DFT results

According to DFT (r2SCAN), tetragonal Rb₂PdF₄ (space group P4/mmm) has a cell volume per atom of 20.9 Å³/atom.
At the DFT (r2SCAN) level, trigonal Na₂MnTe₂ (space group P3m1) shows a formation energy from the elements of -0.86 eV/atom.
At the hybrid DFT (HSE06) level, rhombohedral Cs₂OsO₄Cl₂ (space group R3m) shows a computed Eg (direct) of 2.51 eV.
At the DFT (PBE) level, hexagonal ThAuIn (space group P6₃mc) shows a formation energy from the elements of -0.59 eV/atom.
According to DFT (r2SCAN), tetragonal LuCuSbF (space group P4/nmm) has a density ρ of 9.12 g/cm3, a formation energy with respect to competing phases of 169 meV per atom and an E_coh per atom of 4.61 eV/atom.
At the DFT (r2SCAN) level, AgAsTeO6 (space group P312) shows a net magnetization of 0.00 μ_B/atom.
At the DD-RSH-CAM with spin-orbit coupling level, CaCd2AsP (space group P3m1) shows an offset of the lowest direct gap above the band gap calculated with DD-RSH-CAM of 0.00 eV.
At the GW (G0W0@r²SCAN) level, cubic Sr₃AsF₃ (space group Pm3̄m) shows a computed band gap of 3.62 eV.
At the r²SCAN+U level, LiNbO3-type PbNiO₃ shows a computed Eg (direct) of 0.52 eV.
At the DFT (r2SCAN) level, Mn3B (space group Cmcm) shows a net magnetization of 0.00 μ_B/atom.
According to DFT (r2SCAN), tetragonal LiNdS₂ (space group P4/mmm) has a formation energy from the elements of -1.99 eV/atom.
According to r²SCAN+rVV10, Cu3BrCl2 (space group P3m1) has a net magnetization of 0.00 μ_B/atom.